According to r2SCAN with HSE06 band edges, Ca vacancy in CaZr(SO4)3 (R3c) has a free-to-bound emission linewidth at 300 K (electron capture in charge state -1) of 0.97 eV.
According to r2SCAN+rVV10 with HSE06 band edges, N replacing O (NO) in o'-phosphorus pentoxide (Pnma, orthorhombic) (Wyckoff position 4c at (0.23, 0.25, 0.01)) (remark: further charges may be stable) has an acceptor ionization energy (−1/0) of 2.30 eV and a (−1/0) charge transition level below the CBM of 5.13 eV.